Task: estimate the r2SCAN result for rhombohedral Ag2Cu15Ca2 [R-3m].
Answer: plasma frequency 5.58 eV, rms Fermi velocity 7.44 ×10⁵ m/s, resistivity times mean free path 12.5 ×10⁻¹⁶ Ω m², lowest plasma frequency 5.18 eV, highest plasma frequency 6.31 eV and resistivity times mean free path along best axis 10.4 ×10⁻¹⁶ Ω m²